Computed values

Compound  Symmetry  System  Functional  Substitution energy [eV]
GaAl7As8  Amm2  Hg substituting for Al (site 4 of 4), 1 in 21  PET-MAD-S 1.6+D3(BJ) (machine-learned potential)  1.83
kesterite Cu2ZnSnSe4  I-4  Ga substituting for Sn, 1 in 4  SevenNet-l3i5+D3(BJ) (machine-learned potential)  -0.44